Computed values

HSE run on β-silicon nitride [#176], Sb dopant on a N site, charge +1, spin 1/2, on the N site with 3 Si at a mean 1.74 Å, about Cs symmetry, nucleus: Si with 3 N at 1.72 to 1.77 Å and 1 Sb at 2.41 Å, 2.41 Å from the atom with the most spin, mean of 2 alike (remark: this charge is never the stable one) finished: Voronoi atomic spin population ρ = 0.017 electrons, l = 0 projected spin population in the atom's PAW sphere = -0.001 electrons, p-projected spin magnetization within the atom's PAW sphere = 0.001 electrons, integrated d spin density inside the atomic PAW sphere = 0.003 electrons